{"compound": "tetragonal Ti3Ge2", "space_group": "P4/mbm", "system": "(100) slab, 13.5 Å film", "method": "optB86b-vdW", "density of electronic states g(E) within roughly 0.2 eV on either side of the Fermi level [states/eV per atom]": 1.124}
{"compound": "RuSb", "space_group": "Pnma", "system": "(010) surface, 3.8 Å film", "method": "PBEsol", "surface energy γ [J m⁻²]": 1.1}
{"compound": "rhombohedral Mn3Co2Te6", "space_group": "R-3", "method": "PBEsol", "Hill-averaged Poisson ratio": 0.260, "polycrystalline longitudinal sound velocity [km/s]": 3.779, "shear sound speed (polycrystalline) [km/s]": 2.154, "Θ_D (elastic) [K]": 263.4}
{"compound": "monoclinic Ca2Zn3Al", "space_group": "Cm", "system": "(010) slab, 6.7 Å film", "method": "PBEsol", "electron work function [eV]": 3.7}
{"compound": "tetragonal CaCo2SiGe", "space_group": "I4mm", "system": "As_Si, 1 in 5", "method": "PBEsol", "substitution energy E_sub [eV]": 0.0}
{"compound": "Ba2InPbP", "system": "slab model of the (010) surface, about 10 Å thick (on the ordered crystal's own axes), with Al for the outermost In", "method": "r2SCAN", "ionization potential [eV]": 3.1}
{"compound": "BaSrY2O5", "space_group": "Cm", "method": "r2SCAN", "electron effective mass [mₑ]": 0.74}
{"compound": "orthorhombic Al4In2PSb5", "space_group": "Aem2", "method": "BEEF-vdW", "electron effective mass [mₑ]": 0.08}
{"compound": "LiO", "space_group": "P-6m2", "system": "(11-20) surface, 4.7 Å film", "method": "PBEsol", "ionization potential [eV]": 3.7}
{"compound": "monoclinic In8N3P2As3", "space_group": "Pm", "system": "S_P (site 2 of 2), 1 in 4", "method": "LDA", "remark": "doubtful: it includes the strain energy of another functional's geometry", "substitution energy E_sub [eV]": -1.3}
{"compound": "tetragonal RbCo2Se2", "space_group": "I4/mmm", "system": "S_Se, 1 in 10", "method": "PBEsol", "substitution energy E_sub [eV]": -0.5}
{"compound": "tetragonal MnAgZn", "space_group": "P4/nmm", "system": "(110) slab, 3.9 Å film", "method": "HSE06", "remark": "doubtful: it includes the strain energy of another functional's geometry", "surface energy γ [J m⁻²]": 1.5}
{"compound": "hexagonal HfZr2N3", "space_group": "P-6m2", "system": "neutral Zr_Hf, 48-atom cell, from the pure elements", "method": "HSE06", "remark": "doubtful: it includes the strain energy of another functional's geometry", "defect formation energy [eV]": -0.1}
{"compound": "tetragonal Mn2Al", "space_group": "I4/mmm", "system": "Re_Mn, 1 in 18", "method": "r²SCAN+rVV10", "substitution energy E_sub [eV]": -0.1}
{"compound": "orthorhombic CaInClBr2", "space_group": "Cmcm", "method": "PET-OMAD-S (machine-learned potential)", "volume per atom [Å3/atom]": 30}
{"compound": "Cu2HgSnTe4", "space_group": "I-42m", "method": "HSE06", "calculated maximum gap around the Fermi energy [eV]": 0.449, "calculated occupied-unoccupied gap [eV]": 0.449}